Calculated properties

* amorphous InGaZnO4 of low density (5.53 g/cm³), H atom (neighbours Zn at 1.69 Å (which has 2 O), Zn at 1.71 Å (3 O); nearest O at 2.82 and 3.01 Å) at an O vacancy holding two H (charge 0; as two H on metals; the missing O was bonded to 1 Ga and 2 Zn; nearest metals Zn at 1.7 Å, Ga at 2.2 Å, Zn at 2.6 Å, Zn at 3.3 Å and Ga at 3.7 Å): LAK on r²SCAN geometries (remark: such values missed their lab check, which had only other elements; a learned potential made the glass; includes a lasting rearrangement of the glass) ²H C_Q 0.056 MHz, electric field gradient asymmetry parameter 0.47